Mo-doped rutile GeO2 (P42/mnm) with 2.08% of the Ge sites substituted (7.5×10²⁰ cm⁻³), periodic array of neutral dopants, at the undoped r2SCAN lattice, no spin-orbit coupling by LAK on r²SCAN geometries (remark: not checked against measurements) → E − E_VBM of the second-lowest minority-spin Mo d level in the conduction band, band average 4.43 eV, bottom of the second-lowest minority-channel Mo d state in the conduction band, referenced to the valence band top 4.38 eV, E_top − E_VBM of the second-lowest minority-spin Mo d-derived level in the conduction band 4.48 eV, molybdenum (Mo) d level filling, second-lowest minority-spin level in the conduction band 0.0 %, share of the second-lowest minority-spin Mo d level in the conduction band residing on Mo 64 %